InBN2 (P3m1)
functional: PET-OMat-S (machine-learned potential)
remark: without LO-TO splitting
maximum zone-center phonon frequency (no LO-TO splitting): 1190 cm-1

zinc-blende MgS, uniaxial [111] strain of +1.5%, laterally clamped
functional: GW (G₀W₀@LDA)
calculated E_gap: 4.9 eV

Mg6TeSeO12 (R-3)
functional: PBEsol
average volume per atom: 11 Å³ per atom

hexagonal GaN
functional: PBEsol
minimum optical phonon frequency ω_min at the Γ point (imaginary modes negative): 138.1 cm-1

SrAgMnAs2 (I-4m2)
functional: SevenNet-0 (machine-learned potential)
remark: without LO-TO splitting
maximum zone-center phonon frequency (no LO-TO splitting): 164 cm-1

TaNbP2 (Pc), +1.5% biaxial strain in the (001) plane
functional: SevenNet-0 (machine-learned potential)
strain energy: 7.035 meV per atom
mean biaxial stress (tension positive): 4.597 GPa

Ti3MoSi2C6 (C2)
functional: PBEsol
average volume per atom: 12 Å³ per atom

MgHfO3 (R-3)
functional: MACE-MPA-0 (machine-learned potential)
minimum optical phonon frequency ω_min at the Γ point (imaginary modes negative): 121.8 cm-1

Sr2AlTaO6 (C2/m)
functional: HSEsol
calculated E_gap: 5.1 eV

phenacite-type Ge3N4, -1.5% (0001) biaxial strain
functional: PBEsol
average volume per atom: 12 Å³ per atom

LuNi2Si2 (I4/mmm), constrained to the ScNi2Si2 lattice
functional: PBEsol
mean distance to the closest neighbouring atom: 2.379 Å
average distance from the Lu site to its 16 nearest neighbors: 2.975 Å

GeSe (F-43m)
functional: SCAN
remark: doubtful: it includes the strain energy of another functional's geometry
E_form: 0.1 eV per atom
experiment: GeSe (Pnma): formation enthalpy = -50.3 kJ/mol (298.15 K, fluorine combustion calorimetry)

PtTe, two-dimensional crystal
functional: LDA+SOC
density of states within about 0.2 eV of the Fermi energy: 0.588 states/eV per atom

GeSiO4 (C2), uniaxially strained by +1.5% along [001]
functional: rigid-ion Morse (force field)
remark: doubtful
strain energy: 0.496 meV per atom
uniaxial stress (tension positive): 0.610 GPa

SnGeSi2O8 (P1)
functional: GLLB-SC
calculated E_gap: 6.0 eV

CoS2 (Pa-3), at p = 4.5 GPa
functional: r2SCAN
density of states within about 0.4 eV of the Fermi energy: 0.723 states/eV per atom